DFT results

r2SCAN+rVV10 predicts that Cd7Sb2Te4 (P42/nmc, #137) has a calculated density of 5.98 g/cm^3, an energy relative to competing phases of 16 meV per atom and a cohesive energy (E_coh) of 2.24 eV per atom.